First-principles data

compound	symmetry	theory	result
monoclinic MoZnCu2La4O12	C2/m, No. 12	r²SCAN+U	quadrupole coupling size (Zn) 46.9 MHz; highest NQR line (Zn) 12.8 MHz; field gradient Vzz (Mo) -6.52 ×10²¹ V/m²; field gradient's asymmetry (Mo) 0.58; quadrupole coupling size (Mo) 3.47 MHz; highest NQR line (Mo) 0.983 MHz
triclinic CaMg(HAsO4)2·2H2O	P-1, No. 2	HSE06	computed band gap 6.16 eV
tetragonal SrCdGa3 intermetallic	I-4m2, No. 119	r2SCAN	unscreened plasma energy of free electrons 4.83 eV; least unscreened plasma energy over polarisations 3.66 eV; lowest plasmon 11.90 eV; sunlight absorbed by an opaque piece 40 %; daylight through a 10 nm film 16 %; width of hyperbolic range 0.00 eV
pseudo-scheelite cesium perrhenate	-	HSE06	computed band gap 6.02 eV
monoclinic rubidium lead uranium selenide Rb3Pb2USe6	C2/m, No. 12	r²SCAN+rVV10	electron effective mass 13.00 m_e
CaIrInSn	C2/m	r2SCAN	electrons per atom (filled shells, Ir 5d) 8.3; band centre from the Fermi level (filled shells, Ir 5d) -2.41 eV; electrons per atom (filled shells, In 5s) 1.2; band centre from the Fermi level (filled shells, In 5s) -5.77 eV; electrons per atom (filled shells, In 5p) 2.4; band centre from the Fermi level (filled shells, In 5p) -2.84 eV
monoclinic Ta2HfSe4S2	Pm, No. 6	r²SCAN+rVV10	volume 22.4 Å³/atom
orthorhombic La3Ga8 intermetallic	Immm, No. 71	r2SCAN	resistivity times mean free path along worst axis 41.7 ×10⁻¹⁶ Ω m²
Ba2CaTe2	P4/mbm	HSE06	computed band gap 0.00 eV
monoclinic potassium lanthanum plutonium selenide K3LaPu2Se6	C2/m, No. 12	r²SCAN+rVV10	magnetic moment 0.00 μB/atom
monoclinic platinum rhodium telluride PtRhTe4	P2/m, No. 10	r²SCAN+rVV10	mean Bader basin volume (Pt) 21.0 Å³; mean Bader basin volume (Rh) 17.9 Å³; mean Bader basin volume (Te) 27.0 Å³
monoclinic Cd2SiF8	C2/m, No. 12	r²SCAN shifted to the HSE06 gap	onset of direct absorption at 1 per μm 6.93 eV; computed onset above band gap 0.79 eV; onset of direct absorption at 10 per μm 7.57 eV; direct absorption at 589 nm 0.00 per μm; efficiency of an ideal solar cell 0.5 μm thick by direct absorption 0.0 %